Crystal & Symmetry & System & Theory & Remark & Result \\
\hline
monoclinic Si₂GeSn & P2/m, No. 10 & +1.5% equibiaxial strain in (010), other strain components zero & PET-OMat-S (machine-learned potential) & - & energy relative to the unstrained cell 5.003 meV/atom; mean in-plane stress, positive in tension 2.069 GPa \\
trigonal Ga₄Al₄Sb₅As₃ & P3m1, No. 156 & -2.25% equibiaxial strain in (11-20), other strain components zero & PET-MAD-S 1.6+D3(BJ) (machine-learned potential) & - & energy relative to the unstrained cell 12.52 meV/atom; mean in-plane stress, positive in tension -3.554 GPa \\
tetragonal Ga₃Al₂As₅ & I-4m2, No. 119 & ε_biax = +1% in the (001) plane & GFN1-xTB (tight binding) & - & energy relative to the unstrained cell 1.098 meV/atom; mean in-plane stress, positive in tension 0.754 GPa \\
monoclinic W₂Mo₂S₂Te₅Se & Cm, No. 8 & +3% equibiaxial strain in (001), other strain components zero & CHGNet 0.3.0+D3(BJ) (machine-learned potential) & - & energy relative to the unstrained cell 14.81 meV/atom; mean in-plane stress, positive in tension 3.065 GPa \\
tetragonal Ag₄WO₅ & I4/m, No. 87 & +2% equibiaxial strain in (001), other strain components zero & r2SCAN meta-GGA & - & energy relative to the unstrained cell 3.948 meV/atom; mean in-plane stress, positive in tension 2.377 GPa \\
hexagonal NaSrSb & P6₃/mmc, No. 194 & uniaxial strain ε = +0.5% along [1-100] & DFT-LDA & - & energy relative to the unstrained cell 0.043 meV/atom; uniaxial stress, positive in tension 0.095 GPa \\
orthorhombic In₂Al₃As₃Sb₂ & Imm2, No. 44 & ε_biax = +1.5% in the (001) plane & PET-OMat-S (machine-learned potential) & - & energy relative to the unstrained cell 2.851 meV/atom; mean in-plane stress, positive in tension 1.059 GPa \\
PdNiPtSi2 & Pmc21 & -1.2% biaxial strain in the (100) plane & SevenNet-0 (machine-learned potential) & doubtful: it relaxed to a cell whose proportions differ from the given one's by over 8% & energy relative to the unstrained cell 2.283 meV/atom; mean in-plane stress, positive in tension -2.186 GPa \\
tetragonal BeO & P4₂/mnm, No. 136 & ε_biax = +1% in the (001) plane & r2SCAN meta-GGA & - & energy relative to the unstrained cell 1.619 meV/atom; mean in-plane stress, positive in tension 4.222 GPa \\
Ge2N2O & Cmc21 & +1.5% uniaxial strain along [100], other dimensions held & r2SCAN meta-GGA & - & energy relative to the unstrained cell 1.441 meV/atom; uniaxial stress, positive in tension 2.712 GPa \\
C7H9NO2S & P1 & -0.75% biaxial strain in the (100) plane & r²SCAN+D3(BJ) & - & energy relative to the unstrained cell 0.079 meV/atom; mean in-plane stress, positive in tension -0.224 GPa \\
orthorhombic Al₄NP₂Sb & Amm2, No. 38 & shear strain of +3% between the [010] and [001] directions & PET-OMat-S (machine-learned potential) & - & energy relative to the unstrained cell 2.893 meV/atom; shear stress 1.530 GPa \\
orthorhombic Co₃Ni₇ & Amm2, No. 38 & uniaxial strain ε = +1% along [100] & EAM (force field) & - & energy relative to the unstrained cell 0.898 meV/atom; uniaxial stress, positive in tension 2.588 GPa \\
orthorhombic HfZrNi₂Au & Cmmm, No. 65 & ε_biax = +2% in the (001) plane & BEEF-vdW & - & energy relative to the unstrained cell 8.062 meV/atom; mean in-plane stress, positive in tension 3.626 GPa \\
orthorhombic Fe₆Co₂Pt₃Ni & Amm2, No. 38 & ε_biax = +0.75% in the (100) plane & EAM (force field) & - & energy relative to the unstrained cell 0.303 meV/atom; mean in-plane stress, positive in tension 0.521 GPa \\
trigonal SrRuFeO₆ & P-31c, No. 163 & ε_biax = -3% in the (0001) plane & r2SCAN meta-GGA & doubtful: two programs disagree under PBEsol & energy relative to the unstrained cell 19.16 meV/atom \\
trigonal Be₃Zn₃S₄Te₂ & P3m1, No. 156 & ε_biax = +1.5% in the (0001) plane & PET-OMat-S (machine-learned potential) & - & energy relative to the unstrained cell 3.836 meV/atom; mean in-plane stress, positive in tension 2.001 GPa \\
trigonal Ga₇AlN₄P₄ & P3m1, No. 156 & shear strain of +1.12% between the [0001] and [11-20] directions & r2SCAN meta-GGA & - & energy relative to the unstrained cell 0.351 meV/atom; shear stress 0.632 GPa \\
rhombohedral V₃Cr₄ & R-3, No. 148 & ε = +1% along [0001], all other strain components zero & MACE-MPA-0 (machine-learned potential) & - & energy relative to the unstrained cell 1.272 meV/atom; uniaxial stress, positive in tension 3.250 GPa \\
Ca4Ni4Si3Ge & R3 & +1.5% biaxial strain in the (0001) plane & SevenNet-0 (machine-learned potential) & - & energy relative to the unstrained cell 2.120 meV/atom; mean in-plane stress, positive in tension 1.127 GPa \\
cubic Ba₂SnTiO₆ & Fm-3m, No. 225 & uniaxial strain ε = -1.5% along [110] & PET-MAD-S 1.6 (machine-learned potential) & - & energy relative to the unstrained cell 2.563 meV/atom; uniaxial stress, positive in tension -4.153 GPa \\
Rb3TcO4 & I-42m & +1% uniaxial strain along [100] & MACE-MPA-0 (machine-learned potential) & - & energy relative to the unstrained cell 0.297 meV/atom; uniaxial stress, positive in tension 0.427 GPa \\
orthorhombic In₅PAs₄ & Imm2, No. 44 & +2.25% equibiaxial strain in (100), other strain components zero & vdW-DF-cx & - & energy relative to the unstrained cell 11.12 meV/atom; mean in-plane stress, positive in tension 2.638 GPa \\
Nb & - & ε_biax = +0.8% in the (110) plane & ADP (force field) & - & energy relative to the unstrained cell 1.580 meV/atom; mean in-plane stress, positive in tension 1.761 GPa \\
wurtz-kesterite Ag₂ZnSiS₄ & - & uniaxial strain ε = +0.5% along [001] & MACE-MPA-0 (machine-learned potential) & - & energy relative to the unstrained cell 0.077 meV/atom; uniaxial stress, positive in tension 0.236 GPa \\
B1 TaC & - & ε_biax = -1.2% in the (111) plane & PET-OMat-S (machine-learned potential) & - & energy relative to the unstrained cell 5.453 meV/atom; mean in-plane stress, positive in tension -6.593 GPa \\
hexagonal Fr₂ZnCdAs₂ & P-6m2, No. 187 & ε_biax = +0.5% in the (0001) plane & DFT (PBEsol) & - & energy relative to the unstrained cell 0.438 meV/atom; mean in-plane stress, positive in tension 0.446 GPa \\
arsenopyrite-type RhSb₂ & - & uniaxial strain ε = -2.4% along [100] & r2SCAN meta-GGA & - & energy relative to the unstrained cell 6.697 meV/atom; uniaxial stress, positive in tension -3.905 GPa \\
orthorhombic Co₇Ag & Fmm2, No. 42 & ε_biax = +3% in the (001) plane & DFT (PBEsol) & doubtful & energy relative to the unstrained cell 21.50 meV/atom \\
monoclinic Y₄Si₅Ge & C2/m, No. 12 & uniaxial strain ε = +1% along [001] & MACE-MPA-0 (machine-learned potential) & - & energy relative to the unstrained cell 0.707 meV/atom; uniaxial stress, positive in tension 1.103 GPa \\
stannite Cu₂CdSnS₄ & I-42m, No. 121 & uniaxial strain ε = +1% along [100] & MS0 & - & energy relative to the unstrained cell 0.229 meV/atom; uniaxial stress, positive in tension 0.565 GPa \\
ZnAl₂O₄ spinel & Fd-3m, No. 227 & +3.6% equibiaxial strain in (111), other strain components zero & PET-MAD-S 1.6 (machine-learned potential) & - & energy relative to the unstrained cell 34.10 meV/atom; mean in-plane stress, positive in tension 14.99 GPa \\